{"formula": "ScHf₃N₄", "sg": "Pm-3m", "case": "F as a dilute alloying solute", "xc": "r2SCAN meta-GGA", "solution energy of F on the N site [eV]": -2.59, "E_sol(F_N) at the solubility limit [eV]": 2.70, "ΔV per F-for-N substitution [Å³]": 3.7}
{"formula": "Hf4GaN2", "sg": "Cmcm", "case": "dilute F solute", "xc": "r2SCAN meta-GGA", "solution energy of F on the N site [eV]": -2.24, "E_sol(F_N) at the solubility limit [eV]": 2.76, "ΔV per F-for-N substitution [Å³]": 5.4}
{"formula": "Hf₂AlN MAX phase", "case": "F as a dilute alloying solute", "xc": "DFT-LDA", "solution energy of F on the N site [eV]": -1.89, "E_sol(F_N) at the solubility limit [eV]": 3.06, "ΔV per F-for-N substitution [Å³]": 1.6}
{"formula": "Hf₄Zr₃N₈", "sg": "C2/m", "case": "F as a dilute alloying solute", "xc": "DFT-LDA", "solution energy of F on the N site [eV]": -1.68, "E_sol(F_N) at the solubility limit [eV]": 2.58, "ΔV per F-for-N substitution [Å³]": 2.8}
{"formula": "δ′-NbN", "case": "F as a dilute alloying solute", "xc": "r2SCAN meta-GGA", "solution energy of F on the N site [eV]": -0.54, "E_sol(F_N) at the solubility limit [eV]": 3.48, "ΔV per F-for-N substitution [Å³]": 4.3}
{"formula": "HfTi₄N₆", "sg": "Cmcm", "case": "F as a dilute alloying solute", "xc": "r2SCAN meta-GGA", "solution energy of F on the N site [eV]": -2.92, "E_sol(F_N) at the solubility limit [eV]": 1.25, "ΔV per F-for-N substitution [Å³]": 1.1}
{"formula": "Zr7N8", "sg": "P-1", "case": "dilute F solute", "xc": "r2SCAN meta-GGA", "solution energy of F on the N site [eV]": -2.53, "E_sol(F_N) at the solubility limit [eV]": 2.09, "ΔV per F-for-N substitution [Å³]": 3.3}